Simulation summary

FeCo8Ni3 (P-31m), neutral Ni-on-Co antisite (next to 8 Co, 1 Fe and 3 Ni), 36-atom cell | DFT (r2SCAN) | mean outward shift of the defect site's first shell of neighbours: -0.006 Å | largest shift of a host atom: 0.023 Å
orthorhombic YAgHfS4 (Imma), neutral S_Hf defect, 28-atom cell | DFT (r2SCAN) | mean outward shift of the defect site's first shell of neighbours: -0.082 Å | largest shift of a host atom: 0.085 Å
tetragonal Y2Pt9Ag (P4/mmm), neutral V_Y defect, 24-atom cell, from the pure elements | DFT (PBEsol) | formation energy: 5.71 eV
Mg2LaSnGe, film with its surfaces parallel to the (100) planes, about 9 Å thick, with Al for the outermost Mg | HISS | work function: 3.31 eV
trigonal ordered Hf0.6Zr0.4Se1.2Te0.8 (P3m1), Zr-site vanadium (site 1 of 2), 1 in 6 | rVV10 | substitution energy: 2.17 eV
Mg2Zn5O7 (Imm2), Al substituting for Zn (site 1 of 3), 1 in 10 | r2SCAN+D3(BJ) (remark: doubtful) | substitution energy: -2.56 eV
ScPt2Zn2Ga2 (R-3m), (0001) surface, 20.7 Å film | DFT (r2SCAN) | computed band gap: 0.00 eV
monoclinic ordered SnPtS3.5Te0.5 (Cm), neutral Pt_S defect (site 5 of 5), 24-atom cell, from the pure elements | DFT (PBEsol) | formation energy: 2.01 eV
tetragonal La2Au3AgAl4 (P-4m2), neutral V_Au defect (5-fold site), 30-atom cell | DFT (PBEsol) | density of states within about 0.4 eV of the Fermi level: 0.602 states/eV per atom
monoclinic Rb3FeO3 (C2/m), Mg_Fe defect, 1 in 6 | hybrid DFT (HSE06) | computed widest gap near the Fermi level: 1.695 eV | computed gap between filled and empty levels: 1.695 eV | net spin moment of the cell: 4 μB | largest spin moment on one atom: 3.852 μB
monoclinic LaYSiO5 (Pc), In_Si defect (site 1 of 2), 1 in 4 | DFT (r2SCAN) | substitution energy: 7.42 eV
rutile GeO2 (P42/mnm), Co substituting for Ge, 1 in 16 | r2SCAN+rVV10 | net spin moment of the cell: 3 μB | largest spin moment on one atom: 2.237 μB
orthorhombic ordered Zn0.5Cd0.5S0.25Se0.25Te0.5 (Amm2) | LDA+U (remark: doubtful: it includes the strain energy of another functional's geometry) | energy of mixing from Cd4SSeTe2 and Zn4SSeTe2 in the Amm2 structure: 11.01 meV/atom
chalcopyrite MgSiP2 (I-42d), Nb substituting for Si, 1 in 10 | DFT (r2SCAN) | lattice constant a: 5.706 Å | lattice constant c: 10.38 Å | mean distance from the doped site to its 4 nearest neighbours: 2.401 Å | change in volume per atom: 1.642 %
YGa3As4 (Pmm2) | PET-MAD-S 1.6 (machine-learned potential) | volume: 25.5 Å³/atom
orthorhombic Si2CGe (Pmc21) | GAM | density of states within about 0.4 eV of the Fermi level: 0.067 states/eV per atom
orthorhombic ordered Si0.5Ge0.25Sn0.25 (Pmm2), Sb_Sn defect (next to 2 Ge and 2 Sn), 1 in 8 | DFT (r2SCAN) | lattice constant a: 4.053 Å | lattice constant b: 4.092 Å | lattice constant c: 11.60 Å | mean distance from the doped site to its 4 nearest neighbours: 2.725 Å | change in volume per atom: 0.083 %
Ti4AlN3 (P63/mmc) | LC-ωPBE (remark: doubtful) | computed widest gap near the Fermi level: 2.028 eV | computed gap between filled and empty levels: 2.028 eV; vs measured: band gap 0 eV (a metal, no gap)
monoclinic InGaAlN3 (Cc) | DFT (r2SCAN) | lattice constant a: 9.838 Å | lattice constant b: 5.664 Å | lattice constant c: 5.269 Å
monoclinic AlCu (P21/m) | vdW-DF-C09 | formation energy: -0.15 eV/atom; vs measured: AlCu (η2, C2/m): formation enthalpy -39.9 kJ/mol
tetragonal Ba2CuBiO6 (I4/mmm), neutral V_Cu defect, 40-atom cell, from the pure elements | MACE-MPA-0 (machine-learned potential) (remark: doubtful: it relaxed to a cell whose proportions differ from the given one's by over 8%) | formation energy: 3.45 eV
tetragonal YbBi2O4Cl (P4/mmm), neutral V_O defect, 32-atom cell | DFT (PBEsol) (remark: doubtful: the average over energy may be far from the value at the Fermi level itself, and can even change the other way) | density of states within about 0.4 eV of the Fermi level: 0.444 states/eV per atom
In3Al2N4As (Cm) | DFT (r2SCAN) | density of states within about 0.4 eV of the Fermi level: 0.059 states/eV per atom
tetragonal SrPd2ZnGa (I-4m2) | DFT (r2SCAN) | lattice constant a: 4.321 Å | lattice constant c: 10.76 Å